| Formula | Space group | Case | Method | Remark | Smallest-magnitude principal component of the indium-115 hyperfine interaction [MHz] | Principal ¹¹⁵In hyperfine coupling constant of intermediate magnitude [MHz] | ¹¹⁵In HFC tensor principal value of greatest magnitude [MHz] |
|---|---|---|---|---|---|---|---|
| wurtzite GaN | P63mc | In on Ga's site next to Mn on Ga's site, charge +1, spin 3/2, about C1 symmetry, nucleus: In with 4 N at 2.09 to 2.16 Å, part of the defect, 3.21 Å from the atom with the most spin | HSE06 hybrid DFT | the isotropic part lacks core polarization | 31.3 | 31.6 | 35.0 |
| indium gallium zinc oxide | P2/m | In vacancy defect adjacent to W incorporated on the In sublattice, Ga and Zn ordered in rows, charge -1, spin 1/2, on the In site with 6 O at a mean 2.19 Å and the In site with 6 O at a mean 2.19 Å, about C1 symmetry, nucleus: In with 6 O at 2.09 to 2.25 Å, 3.27 Å from the atom with the most spin | HSE06 hybrid DFT | sensitive to the k-mesh; the isotropic part lacks core polarization | 533 | 534 | 556 |
| diamond (carbon) | - | In substitutional, charge +1, spin 1, about C3v symmetry, nucleus: In with 12 C at 1.88 to 2.59 Å, part of the defect, 1.93 Å from the atom with the most spin | HSE06 hybrid DFT | the isotropic part lacks core polarization | -329 | -329 | -565 |
| bixbyite In2O3 | Ia-3 | interstitial N, charge +2, spin 1/2, about C1 symmetry, nucleus: In with 5 O at 2.09 to 2.23 Å and 1 N at 2.29 Å, 2.29 Å from the atom with the most spin | HSE06 hybrid DFT | the isotropic part lacks core polarization | 24.0 | 24.8 | 32.6 |